First-principles data

Xe in P6_3/mmc, -1.2% (0001) biaxial strain; rVV10; volume per atom 53 Å^3/atom
BeCd6S7 in R3; GLLB-SC; me* 0.19 m_0
Fe2B in I4/mcm; PBEsol+DMFT; largest screened d-shell local moment in the paramagnetic phase 0.867 μB; highest instantaneous on-site magnetic moment of the d electrons 1.930 μB; ratio of the quasiparticle effective mass to the band mass 2.111
Mo2W2S7Te in P3m1, ε_[11-20] = +0.8%, uniaxial; rev-vdW-DF2; hole eff. mass (directional harmonic avg.) 1.173 m_0; total energy per atom referenced to zero strain 0.733 meV per atom; longitudinal stress in uniaxial tension (+) or compression (−) 1.587 GPa
MgZn2Cl6 in C2/m, -1.5% (001) biaxial strain; rVV10; volume per atom 22 Å^3/atom
rhombohedral Lu6MoO12 in R-3; MS-B86bl; calculated band-gap energy 2.3 eV
Nb4Co in Ibam; r²SCAN; ρ_calc 8.522 g/cm3; mean nearest-neighbor separation 2.548 Å; lattice constant a 5.937 Å; unit-cell edge length b 11.44 Å; lattice constant c 4.939 Å; d_avg (Nb site to first-shell neighbours) 2.961 Å
Ta3MnO8 in Cm, same cell size and shape as V3MnO8; r²SCAN; density of states within about 0.4 eV of the Fermi energy 0.142 states/eV per atom; spin polarization near the Fermi level -63.39 %; highest spin moment of any atom 3.694 μB
Mg3Zn2CdSe3Te3 in Cm; r²SCAN; lattice constant a 7.497 Å; unit-cell edge length b 13.00 Å; lattice constant c 7.464 Å; ρ_calc 4.533 g/cm3; mean nearest-neighbor separation 2.566 Å; conventional unit-cell parameter β 109.5 degrees
rock-salt InP in Fm-3m, -1.5% biaxial strain in the (001) plane; AM05; density of states within about 0.2 eV of the Fermi energy 0.535 states/eV per atom; ⟨vF⟩ 7.346 10⁵ m/s; total energy per atom referenced to zero strain 5.062 meV per atom; average in-plane normal stress (+ tensile, − compressive) -2.900 GPa
La2AlTe in R-3m; GGA-PBEsol; formation enthalpy -0.8 eV per atom
IrSb in P6_3mc; GGA-PBEsol (remark: without LO-TO splitting); ω_max(Γ) 237 cm^-1
Ni4Au3 in I4/mmm; r²SCAN (remark: doubtful); C44 58.15 GPa; νH 0.390; longitudinal acoustic velocity (polycrystalline average) 3.992 km/s; transverse acoustic velocity vT in polycrystalline form 1.697 km/s; Debye temperature derived from elastic moduli 239.3 K
AlTi2NbN4 in R3m; GGA-PBEsol; formation enthalpy -1.6 eV per atom
Ta6Mo in I4/mmm, -4.5% biaxial (110) strain at constant perpendicular cell length; EAM (force field); total energy per atom referenced to zero strain 114.4 meV per atom; average in-plane normal stress (+ tensile, − compressive) -25.75 GPa
AsS2 in P-3m1; rev-vdW-DF2; volume per atom 20 Å^3/atom